TiSi2O6 (Pbca) by r2SCAN shifted to the HSE06 gap -> refractive index at 589 nm (along a) 1.80, refractive index at 589 nm (along b) 1.88, refractive index at 589 nm (along c) 1.84
SnH3SBr3 (Pmc21) by r2SCAN+rVV10 shifted to the HSE06 gap -> refractive index at 589 nm (along a) 2.81, refractive index at 589 nm (along b) 2.52, refractive index at 589 nm (along c) 2.54
CoNb3(PO4)6 (P1) by r2SCAN+U shifted to the HSE06 gap -> refractive index at 589 nm (at 55° from c) 1.83, refractive index at 589 nm (at 40° from b) 1.84, refractive index at 589 nm (at 26° from a) 1.88
K3NaBr4 (Cmmm) by r2SCAN+rVV10 shifted to the HSE06 gap -> refractive index at 589 nm (along a) 1.66, refractive index at 589 nm (along b) 1.65, refractive index at 589 nm (along c) 1.65
Sn3PS4Cl3 (R3) by r2SCAN+rVV10 shifted to the HSE06 gap -> refractive index at 589 nm (across c) 2.34, refractive index at 589 nm (along c) 2.64
Cu2Au2Se7 (P-1) by r2SCAN+rVV10 shifted to the HSE06 gap -> refractive index at 589 nm (at 55° from a) 3.04, refractive index at 589 nm (at 28° from b) 2.75, refractive index at 589 nm (at 26° from c) 4.35
K3YSb2O6 (P-3m1) by r2SCAN shifted to the HSE06 gap -> refractive index at 589 nm (across c) 1.94, refractive index at 589 nm (along c) 1.84
C11H15ClN4 (P21) by r2SCAN+rVV10 shifted to the HSE06 gap -> refractive index at 589 nm (nearly perpendicular to the bc plane) 1.64, refractive index at 589 nm (at 5° from c) 1.69, refractive index at 589 nm (along b) 1.69
BaAg2RuF8 (P2/m) by r2SCAN shifted to the HSE06 gap -> refractive index at 589 nm (at 32° from a) 1.73, refractive index at 589 nm (along b) 1.78, refractive index at 589 nm (at 37° from c) 1.93
TlBeCrTe3 (P21/m) by r2SCAN+rVV10 shifted to the HSE06 gap -> refractive index at 589 nm (at 10° from c) 3.65, refractive index at 589 nm (along b) 3.50, refractive index at 589 nm (nearly perpendicular to the bc plane) 3.75
Rb3Er(PO4)2 (P-3m1) by r2SCAN shifted to the HSE06 gap -> refractive index at 589 nm (across c) 1.64, refractive index at 589 nm (along c) 1.62
AgGaTeSe (Cc) by r2SCAN+rVV10 shifted to the HSE06 gap -> refractive index at 589 nm (at 46° from c) 3.26, refractive index at 589 nm (at 10° from a) 3.34, refractive index at 589 nm (along b) 3.34
PbMnVCl6 (P-31c) by r2SCAN+U+rVV10 shifted to the HSE06 gap -> refractive index at 589 nm (across c) 1.99, refractive index at 589 nm (along c) 2.00
Ca3La2N4 (C2/m) by r2SCAN shifted to the HSE06 gap -> refractive index at 589 nm (at 43° from c) 2.31, refractive index at 589 nm (at 15° from a) 3.28, refractive index at 589 nm (along b) 4.17
SrPbGa4O8 (Imm2) by r2SCAN shifted to the HSE06 gap + SOC -> refractive index at 589 nm (along a) 1.95, refractive index at 589 nm (along b) 1.98, refractive index at 589 nm (along c) 1.94
C9H27Si3Sn (R32) by r2SCAN+rVV10 shifted to the HSE06 gap -> refractive index at 589 nm (across c) 1.69, refractive index at 589 nm (along c) 1.72
MgMnSiO5 (P-1) by r2SCAN+U shifted to the HSE06 gap -> refractive index at 589 nm (at 28° from b) 2.09, refractive index at 589 nm (at 11° from a) 2.14, refractive index at 589 nm (at 11° from c) 2.26
C7H12Cl3NO4S (P-1) by r2SCAN+rVV10 shifted to the HSE06 gap -> refractive index at 589 nm (at 32° from a) 1.64, refractive index at 589 nm (at 29° from c) 1.69, refractive index at 589 nm (at 14° from b) 1.74
LiDySe2 (R-3m) by r2SCAN shifted to the HSE06 gap -> refractive index at 589 nm (across c) 2.67, refractive index at 589 nm (along c) 2.52
MgCrF5 (C2/c) by r2SCAN+U shifted to the HSE06 gap -> refractive index at 589 nm (at 6° from c) 1.47, refractive index at 589 nm (nearly perpendicular to the bc plane) 1.49, refractive index at 589 nm (along b) 1.50
C28H32CdN2O4P2S4 (P-1) by r2SCAN+rVV10 shifted to the HSE06 gap -> refractive index at 589 nm (at 17° from a) 1.74, refractive index at 589 nm (at 23° from b) 1.87, refractive index at 589 nm (at 29° from c) 1.98
YAuSe2 (Ima2) by r2SCAN shifted to the HSE06 gap -> refractive index at 589 nm (along a) 4.35, refractive index at 589 nm (along b) 4.40, refractive index at 589 nm (along c) 3.48
Cs4Rb2BiSb (P-6m2) by r2SCAN shifted to the HSE06 gap + SOC -> refractive index at 589 nm (across c) 1.96, refractive index at 589 nm (along c) 2.10
KAgCl2 (potassium dichloroargentate(I)) (Cmcm) by r2SCAN+rVV10 shifted to the HSE06 gap -> refractive index at 589 nm (along a) 1.77, refractive index at 589 nm (along b) 1.80, refractive index at 589 nm (along c) 1.75